Calculated properties

Q: What does LDA give for SnSe (P3m1) (+1.2% biaxial strain in the (0001) plane) (remark: doubtful: it relaxed to a cell whose proportions differ from the given one's by over 8%)?
A: The lowest optical phonon at the zone centre (negative if imaginary) is 134.7 cm⁻¹.

Q: What does HSE06 give for CuAlSnS4 (I-4) (keeping the CuAlSnSe4 lattice)?
A: The lowest optical phonon at the zone centre (negative if imaginary) is 67.93 cm⁻¹.